Within rev-vdW-DF2//r2SCAN+rVV10, the reaction [C4H9S]* + Ru(cymene)(chd) → [C4H9S]Ru(cymene)* + chd (Ru(cymene)(chd) = (1,3-cyclohexadiene)(p-cymene)ruthenium) at a full inhibitor layer of butanethiol (bound by BuSH → C4H9S* + ½ H2; 5.7 per nm²) on clean Ru(0001) (in-plane cell area 1.57 nm²) (remark: not checked against measurements; from a constrained structure, not a true saddle) is found to have a TS energy relative to separated reactants of 7.82 eV and an activation barrier from the adsorbed state of 8.40 eV.
Within optB88-vdW//r2SCAN+rVV10, the reaction O-H* + Ru(EtCp)2 → O-Ru(EtCp)* + EtCpH (Ru(EtCp)2 = bis(ethylcyclopentadienyl)ruthenium) at a full inhibitor layer of butanal (bound by butanal + H* → C4H9O*; 3.0 per nm²), less one molecule per cell, on hydroxylated (-111) surface of monoclinic ZrO2, with 4.5 bridging OH groups per nm² (in-plane cell area 1.33 nm²) (remark: not checked against measurements; an unconfirmed saddle) is found to have a TS energy relative to separated reactants of 0.93 eV, an activation barrier from the adsorbed state of 2.28 eV and a change in transition-state energy due to the inhibitor (inhibited − uninhibited, most favorable site on each) of 0.40 eV.
Within HSE06-D3(BJ)//r2SCAN+rVV10 with a CCSD(T) cluster correction, the etch step (*O)SiF3 + HF(g) + HF(g) → *OH + HF(g) + SiF4(g) (HF breaking the last Si-O back bond, with a second HF as the proton's relay; once the site has reacted with 1 HF) on α-quartz SiO2(0001) with 9.7 F per nm² (1.44 nm² cell) (remark: r2SCAN+rVV10 missed its lab check on barriers; a higher saddle may lie on the way; the saddle covers only a later part of the step) is found to have a barrier height relative to the separated reactants of 1.07 eV.
Within r2SCAN on r2SCAN+rVV10 geometries, the reaction Si-CH3 + H2 → Si-H + CH4 of one molecule with one Si-CH3 bond in porous organosilicate glass (SiCOH) with a CH3:Si ratio of 2:3 (Si27C18O45H54 model) (one bond selected for low E_product, r = 1.83 Å, θ(Si–C–X) = 110°/110°/111°, nearest neighbors of attacked Si: 3 O and 1 C, of leaving C: 3 H and 1 Si) (remark: barely checked against measurements; the glass is a bond-switching model; other bonds change too; probably about 0.2 eV too low, to judge by coupled cluster on molecules) is found to have an energy of the transition state with respect to the separated reactants (free molecule and glass) of 3.05 eV and a reaction barrier measured from the molecule's most stable state beside the bond of 2.71 eV.
Within r2SCAN+rVV10, the reaction [C5HF6O2]* + Ru(EtCp)2 → EtCp* + [C5HF6O2]Ru(EtCp) (Ru(EtCp)2 = bis(ethylcyclopentadienyl)ruthenium) at a full inhibitor layer of hexafluoroacetylacetone (enol) (bound by Hhfac + NH2* → C5HO2F6* + NH3; 1.7 per nm²), less one molecule per cell, on a-Si3N4 with an areal density of 4.3 per nm² for NH2 and 4.3 per nm² for NH (in-plane cell area 1.16 nm²) (remark: not checked against measurements; from a constrained structure, not a true saddle; its edge-sharing tetrahedra may be unusually reactive; one patch of a glass that a learned potential made; the slab has a lower form) is found to have a TS energy relative to separated reactants of 4.64 eV and an activation barrier from the adsorbed state of 5.88 eV.
The reaction Hf-O + H2O → Hf-OH + H-O of one molecule with one Hf-O bond in amorphous HfO2 (at one 2.08 Å bond picked for a low transition state, with the attacked Hf bonded to 6 O, and the leaving O to 3 Hf at angles of 106° and 147° to the bond) was studied in PBE0-D3(BJ) on r2SCAN+rVV10 geometries (remark: barely checked against measurements; a learned potential made the glass; other bonds change too; probably about 0.2 eV too low, to judge by coupled cluster on molecules; the search is unsure in glasses with a metal; the attacked bond doesn't fully break), where its energy of the transition state with respect to the separated reactants (free molecule and glass) equals -0.70 eV and its reaction barrier measured from the molecule's most stable state beside the bond equals 0.50 eV.
Within r2SCAN+rVV10, the reaction Ru(EtCp)2 → Ru(EtCp)* + EtCp* (Ru(EtCp)2 = bis(ethylcyclopentadienyl)ruthenium) at a full inhibitor layer of acetylacetone (enol) (bound by Hacac → C5H7O2* + ½ H2; 3.3 per nm²) on bare Mo(110) (1.54 nm² cell) (remark: not checked against measurements; a surface atom is drawn up, over an unknown barrier; from a constrained structure, not a true saddle) is found to have a TS energy relative to separated reactants of 6.13 eV, an activation barrier from the adsorbed state of 6.80 eV and a change in transition-state energy due to the inhibitor (inhibited − uninhibited, most favorable site on each) of 8.61 eV.
Within HSE06-D3(BJ)//r2SCAN+rVV10, the reaction O-H* + Zr(NMe2)4 → O-Zr(NMe2)3* + HNMe2 (Zr(NMe2)4 = tetrakis(dimethylamido)zirconium) on amorphous Al2O3 surface bearing 7.2 OH groups per nm² (in-plane cell area 1.11 nm²) (remark: r2SCAN+rVV10 missed its lab check on barriers; crowded by its periodic images; one patch of a glass that a learned potential made; the slab has a lower form) is found to have a TS energy relative to separated reactants of -1.94 eV.
Within PBE0-D3(BJ) on r2SCAN+rVV10 geometries, the reaction Si-O + HF → Si-F + H-O of one molecule with one Si-O bond in carbon-doped oxide (SiCOH) with one CH3 per Si (amorphous Si22C22O33H66 model) (lowest obtained in a survey of bonds of the same type) (remark: barely checked against measurements; the glass is a bond-switching model; probably about 0.2 eV too low, to judge by coupled cluster on molecules; a higher saddle may lie on the way) is found to have an energy of the transition state with respect to the separated reactants (free molecule and glass) of 0.70 eV.
The reaction HfCp(NMe2)3 → Hf(C5H5)(NMe2)2* + NMe2* (HfCp(NMe2)3 = (cyclopentadienyl)tris(dimethylamido)hafnium) at a full inhibitor layer of butanethiol (bound by BuSH → C4H9S* + ½ H2; 6.1 per nm²) on clean Cu(111) (in-plane cell area 1.48 nm²) was studied in rev-vdW-DF2//r2SCAN+rVV10 (remark: not checked against measurements; a surface atom is drawn up, over an unknown barrier; from a constrained structure, not a true saddle; includes a rearrangement of the surface; the inhibitors move aside, over an unknown barrier), where its TS energy relative to separated reactants equals 2.23 eV, its activation barrier from the adsorbed state equals 2.70 eV and its change in transition-state energy due to the inhibitor (inhibited − uninhibited, most favorable site on each) equals 2.43 eV.
The reaction O-[C4H12NSi]* + Ru(EtCp)2 → O-Ru(EtCp)* + [C4H12NSi]EtCp (Ru(EtCp)2 = bis(ethylcyclopentadienyl)ruthenium) at a full inhibitor layer of bis(dimethylamino)dimethylsilane (bound by SiMe2(NMe2)2 + H* → SiC4H12N* + C2H7N; 3.1 per nm²) on amorphous Ta2O5 surface bearing 4.7 OH groups per nm² (in-plane cell area 1.27 nm²) was studied in optB88-vdW//r2SCAN+rVV10 (remark: not checked against measurements; from a constrained structure, not a true saddle; one patch of a glass that a learned potential made; the slab has a lower form), where its TS energy relative to separated reactants equals 5.03 eV and its activation barrier from the adsorbed state equals 5.84 eV.
The reaction In-O + H2O → In-OH + H-O of one molecule with one In-O bond in InGaZnO4 in non-crystalline form (one reaction site selected for a low transition state, bond length 2.12 Å, 6 O on the attacked In, 1 Zn and 2 In on the leaving O, angles to that bond at O of 116° and 138°) was studied in r2SCAN on r2SCAN+rVV10 geometries (remark: barely checked against measurements; a learned potential made the glass; other bonds change too; probably about 0.2 eV too low, to judge by coupled cluster on molecules; the search is unsure in glasses with a metal; the attacked bond doesn't fully break), where its energy of the transition state with respect to the separated reactants (free molecule and glass) equals 0.08 eV.
The reaction RuO4 → RuO3* + O* at a full inhibitor layer of ethanethiol (bound by EtSH → C2H5S* + ½ H2; 5.0 per nm²) on clean TiN(100) surface (in-plane cell area 1.78 nm²) was studied in optB88-vdW//r2SCAN+rVV10 (remark: not checked against measurements; from a constrained structure, not a true saddle; other bonds change too; the inhibitors move aside, over an unknown barrier), where its TS energy relative to separated reactants equals -4.42 eV and its change in transition-state energy due to the inhibitor (inhibited − uninhibited, most favorable site on each) equals 1.64 eV.
The reaction [C5H7O2]* + MoO2Cl2 → Cl* + [C5H7O2]MoO2Cl* at a full inhibitor layer of acetylacetone (enol) (bound by Hacac → C5H7O2* + ½ H2; 2.7 per nm²) on bare Co(0001) (1.47 nm² cell) was studied in optB88-vdW//r2SCAN+rVV10 (remark: not checked against measurements; a structure isn't fully relaxed; from a constrained structure, not a true saddle), where its TS energy relative to separated reactants equals -0.18 eV.
The reaction Si-CH3 + H2O → Si-OH + CH4 of one molecule with one Si-CH3 bond in hydrogenated a-SiC containing 42 atom % H (Si40C44H60 supercell) (at one 1.89 Å bond picked for a low product, with the attacked Si bonded to 3 C and 1 Si, and the leaving C to 3 H and 1 Si at angles of 107°, 107° and 119° to the bond) was studied in r2SCAN+rVV10 (remark: barely checked against measurements; the glass is a bond-switching model; probably about 0.2 eV too low, to judge by coupled cluster on molecules), where its energy of the transition state with respect to the separated reactants (free molecule and glass) equals 1.86 eV and its reaction barrier measured from the molecule's most stable state beside the bond equals 1.42 eV.
The reaction Ru(chd)(CO)3 → C9H7O3Ru* + H* (by C-H scission; Ru(chd)(CO)3 = tricarbonyl(1,3-cyclohexadiene)ruthenium) on bare C54 TiSi2(001) surface (in-plane cell area 1.57 nm²) was studied in RPBE//r2SCAN+rVV10 (remark: r2SCAN+rVV10 missed its lab check on barriers; the slab has a lower form), where its TS energy relative to separated reactants equals 0.20 eV.